Simulation summary

La3NiPt3 (Imm2, #44)
functional: r²SCAN
nearest neighbours (Ni–Pt): 2.42 Å
nearest neighbours (Pt–Pt): 2.84 Å
nearest neighbours (La–Ni): 2.88 Å
nearest neighbours (La–Pt): 3.02 Å

RbNdSi(CN2)4 (I-4, #82)
functional: r²SCAN
remark: 4f levels left out
energy above hull: 20 meV/atom
density: 2.86 g/cm³

C19H17BrO2 (P-1, #2)
functional: r2SCAN+rVV10
formation energy: -0.1 eV/atom

Ba3Ca7 (C2/m, #12)
functional: r²SCAN
elastic constant (C11): 18.4 GPa
elastic constant (C12): 12.7 GPa
elastic constant (C13): 8.7 GPa
elastic constant (C22): 17.4 GPa
elastic constant (C23): 11.1 GPa
elastic constant (C33): 20.7 GPa